rev-vdW-DF2 predicts that the reaction Ru(EtCp)(dmpd)* → Ru(cyclo[C(CHCH3)CHCHCHCH])(dmpd)* + H* on Ru(0001) precovered with 5.0 O per nm² (1.59 nm² cell, dmpd: 2,4-dimethylpentadienyl) (remark: the barrier may be too high, as the path starts above the reactants' lowest state) has a length of the breaking C-H bond in the transition state of 1.46 Å, a ν‡ (magnitude of the imaginary frequency, fixed slab) of 860 cm^-1, a net Bader charge on the adsorbate in the activated complex of 0.08 e and a ZPE correction to the forward barrier of -0.17 eV.